First-principles data

Q: What does ωB97X-D3(BJ) give for the gas-phase conversion of W(CH3)6 to W(SiH3)(CH3)5 via silylation by SiH4 with release of CH4?
A: The length of the newly formed W–Si bond in the first product is 2.51 angstrom, the MBO(W–Si) for the new bond in the first product is 0.98, the Hirshfeld charge of W in the first product is 0.53 e, the d(H–C) of the new bond in the second product is 1.10 angstrom and the MBO(H–C) for the new bond in the second product is 1.00.